DFT results

Crystal; Space group; Case; Theory; Result
BiCuSeO; P4/nmm; -; PET-OMat-S (machine-learned potential); lowest optical-branch frequency at the BZ center (negative for an imaginary mode) 45.40 cm^-1
B20 cobalt monogermanide; -; -; PBEsol; lowest optical-branch frequency at the BZ center (negative for an imaginary mode) 144.5 cm^-1
BSnN₂Cl; I-4m2; -; PET-MAD-S 1.6 (machine-learned potential); lowest optical-branch frequency at the BZ center (negative for an imaginary mode) 152.4 cm^-1
RbNaTiF₆; F-43m; -; PBE; "lowest optical-branch frequency at the BZ center (negative for an imaginary mode) 73.80 cm^-1; ε∞ (isotropic average) 2.087"
ordered W₀.₅Mo₀.₅; Cmme; at 12 GPa; vdW-DF-cx; lowest optical-branch frequency at the BZ center (negative for an imaginary mode) 108.1 cm^-1
InGa₃N₃As; Cm; -; LDA; lowest optical-branch frequency at the BZ center (negative for an imaginary mode) 74.50 cm^-1
AlBN₂; R3m; -; PBEsol; "lowest optical-branch frequency at the BZ center (negative for an imaginary mode) 300.7 cm^-1; ε∞ (isotropic average) 4.884; mean long-wavelength refractive index 2.210; birefringence (ne − no) -0.014"
Na₄BaN₂; I4₁/amd; -; PET-MAD-S 1.6 (machine-learned potential); lowest optical-branch frequency at the BZ center (negative for an imaginary mode) -93.32 cm^-1